First-principles data

CeV₂Al₂₀ (Fd3̄m, No. 227) by DFT (r2SCAN) => ε_2 at 3 eV excluding the intraband (Drude) term 19, ε_2 at 5 eV excluding the intraband (Drude) term 9.0
MoCr₄Ga (F4̄3m, No. 216) by DFT (r2SCAN) => ε_2 at 0.5 eV excluding the intraband (Drude) term 36, ε_2 at 0.75 eV excluding the intraband (Drude) term 18, ε_2 at 1 eV excluding the intraband (Drude) term 30, ε_2 at 1.25 eV excluding the intraband (Drude) term 51, ε_2 at 1.5 eV excluding the intraband (Drude) term 62, ε_2 at 2 eV excluding the intraband (Drude) term 31